First-principles data

rock salt GaN with Lu on 33.3% of the cation sites, stress-free, one quasi-random Ga32Lu16N48 cell; HSE06 on r2SCAN+rVV10 geometries (remark: the same calculation in r2SCAN+rVV10 missed its lab check); energy referenced to the wurtzite polymorph 468.6 meV per formula unit
electron-capture-induced dissociation of vapor-phase Cu(N2) into N2 and Cu⁻; PBE0-D3(BJ)//ωB97X-D3(BJ) (remark: not checked against measurements); 0 K thermochemical threshold energy -1.07 eV
α-cristobalite SiO2(101) with 4.9 single silanols per nm², Ge atom (in F3Ge; bonded to 3 F, and to O of the surface) of reacted GeF4 (split into F3GeHO (with OH from the slab, with no bond to the surface) and F (on Si)), coverage 0.61 per nm²; r2SCAN on r2SCAN+rVV10 geometries (remark: other products may be lower); net Bader charge of the germanium atom in the ground state 2.63 e; Ge Bader charge (core-hole state, incl. hole charge) 3.00 e; number of electrons gained by the adsorbate on core-hole formation from Bader analysis, which overestimates the charge transfer 0.25
B4C (Cm), zinc at an interstitial site; r2SCAN with HSE06 band edges (remark: a lower state may be missing; the host's gap may be too narrow); (2+/0) defect level above the top of the valence band 2.32 eV; (2+/0) defect level below the bottom of the conduction band 1.47 eV; (0/2-) defect level above the top of the valence band 3.18 eV; (0/2-) defect level below the bottom of the conduction band 0.62 eV
indium gallium oxide (amorphous, 2 In per 1 Ga), 13 O atoms (those within 4 Å of the defect) at an O vacancy (charge +2; the missing O was bonded to 3 In and 1 Ga; nearest metals In at 2.1 Å, Ga at 2.1 Å, In at 2.4 Å, In at 2.7 Å and Ga at 3.1 Å); r2SCAN (remark: not checked against measurements; a learned potential made the glass; without the cell's charged background, about 0.2 eV higher per unit of positive charge); average O 1s XPS binding-energy shift (initial-state approximation, referenced to the same atoms without the defect) 0.33 eV
solid Ru(C5Me5)(C6H9O) (C6H9O has SMILES C=C(C)C=C(C)[O-]), molecular crystal, space group P212121, 4 formula units per primitive cell; r2SCAN+rVV10//rev-vdW-DF2 (remark: the same calculation in rev-vdW-DF2 missed its lab check on differences between like compounds); ΔE_sub (static, no vibrations) 120.7 kJ mol⁻¹; estimated sublimation enthalpy ΔH_sub at 298 K (static ΔE_sub − 2RT) 115.7 kJ mol⁻¹
an isolated pair of neutral Se and Br atoms, lowest electronic state found, classical scattering by the repulsive part of the potential, by centre-of-mass energy; scalar-relativistic Hartree-Fock (remark: not checked against measurements); MTCS at 100 eV 4.43 Å²; MTCS at 300 eV 2.67 Å²; MTCS at 1000 eV 1.44 Å²; MTCS at 3000 eV 0.751 Å²
YPd2O4 (I41/a), r2SCAN structure; LAK + Boltzmann transport with a constant mean free path (remark: the same calculation in r2SCAN missed its lab check; the mean Hall coefficient's sign depends on the scattering that is assumed; so anisotropic that a polycrystal's value can lie far from the mean; numerically unsure, as it hardly conducts in one direction); ordinary low-field Hall coefficient RH for B ∥ a at 295 K (negative for electrons) -0.038 ×10⁻¹⁰ m³/C; low-field ordinary RH (295 K, H ∥ c) 0.021 ×10⁻¹⁰ m³/C; ordinary Hall effect (OHE) coefficient averaged over orientations at 295 K (weak field, negative for electrons) -0.018 ×10⁻¹⁰ m³/C
Hf(MeCp)2Me(OMe) adsorbed on β-Si3N4(0001) with 6.0 NH2 and 6.0 NH per nm², adsorbed as the whole molecule, 0.67 per square nanometre; r2SCAN+rVV10; Q_Bader(adsorbate), net -0.01 e; adsorption-induced change in vacuum level, ΔE_vac 0.40 eV
oxidative reaction of H2O2 with the Ge–H bond of GeH(SiH3)F–H (a molecular model of SiGe) in aqueous medium, 3 extra explicit H2O, [etchant] = 1 M, multistep oxidation pathway; ωB97M-V/SMD//B3LYP-D4 (remark: this method missed its lab check; the change with temperature is unreliable; probably too high, as this functional overestimates saddles with a long O-O bond; ωB97M-V's barriers for Ge and SiGe are far above those from measured etch rates); maximum Gibbs energy rise from the reactants or any minimum to a later transition state at 80 °C 150.2 kJ mol⁻¹; log10(k_Eyring/s⁻¹) per bond at 80 °C with 1 mol/L etchant -9.3
reaction in water in which HF, acting with HCl, cleaves the Si–O bond of a Si(OSiH3)3-OH cluster used to model SiO2, reactants plus 3 explicit H2O, preformed etchant complex conc. 1 M, associative mechanism; LC-ωPBE-D3(BJ)/SMD//B3LYP-D4 (remark: this method missed its lab check); Gibbs energy change ΔG for forming the prereaction complex from the separated reactants at 25 °C 25.5 kJ mol⁻¹; Gibbs energy of activation for TS1 measured from the separated reactants (Si-F formation and H transfer, 25 °C) 69.2 kJ mol⁻¹; Gibbs free energy at 25 °C of adduct intermediate Int1 referenced to the infinitely separated reactants 48.5 kJ mol⁻¹; G(INT2, adduct) − G(separated reactants) at 25 °C 47.5 kJ mol⁻¹; ΔG(separated reactants → adduct IM3) at 25 °C 43.5 kJ mol⁻¹; ΔG(separated reactants → adduct Int4) at 25 °C 42.0 kJ mol⁻¹
AlN (P63mc), recoiling N atom, wurtzite structure, bonded to 4 Al, 192-atom cell at 0 K, kicked along [-0.79 -0.21 1 -0.34], 40° from pointing at a bonded neighbour, on a line that passes 1.2 Å from the Al atom 1.5 Å ahead; r2SCAN molecular dynamics; max. PKA displacement (E_PKA = 11.9 eV) 1.34 angstrom; max. PKA displacement (E_PKA = 14.3 eV) 1.68 angstrom; max. PKA displacement (E_PKA = 17.2 eV) 2.54 angstrom; max. PKA displacement (E_PKA = 20.6 eV) 3.27 angstrom; max. PKA displacement (E_PKA = 24.8 eV) 3.47 angstrom; max. PKA displacement (E_PKA = 27.1 eV) 3.47 angstrom
freestanding (010)-oriented HfO2 thin film 4 cation layers thick, cut from the ferroelectric orthorhombic Pca2_1 phase, bare slab, polar direction along c; r2SCAN+rVV10 (remark: not checked against measurements; it may have no barrier to the lower form; only metastable); mean cation–anion bond length in cation layer 1 (numbered from the surface, average of the two faces) 2.075 angstrom; mean cation–anion bond length in cation layer 2 (numbered from the surface, average of the two faces) 2.131 angstrom
Ta3B2 (P4/mbm); RPBE (remark: not checked against measurements); λ 0.207; transport electron-phonon coupling constant λtr along a 0.215; λtr,c 0.207; Allen-Dynes logarithmic average phonon frequency 25.5 meV
reduced-density amorphous InGaZnO4 (ρ = 5.24 g cm⁻³), In atom (with a share of the trapped electrons; neighbours O at 2.03, 2.14, 2.29 and 2.37 Å; nearest metal In at 2.76 Å; 2.09 Å from the defect) at an O vacancy (charge 0; the missing O was bonded to 2 In and 2 Zn; nearest metals In at 2.1 Å, In at 2.1 Å, Zn at 2.5 Å, Zn at 2.6 Å and Ga at 3.7 Å); r2SCAN ΔSCF (remark: not checked against measurements; a learned potential made the glass; includes a lasting rearrangement of the glass); In 3d core-level binding energy shift relative to the In average in the defect-free film 0.26 eV
hexagonal GaN, nitrogen-site vacancy, charge 0, spin 1/2, about Cs symmetry, nucleus: Ga with 3 N at 1.95 to 2.00 Å, 3.16 Å from the atom with the most spin, mean of 2 alike; r2SCAN on HSE06 geometries (remark: the isotropic part lacks core polarization; in a test radical the isotropic part was over 25% off the all-electron value); A_iso(⁶⁹Ga) 739 MHz; axial hyperfine coupling constant b of ⁶⁹Ga (with A∥ = a + 2b) 31.9 MHz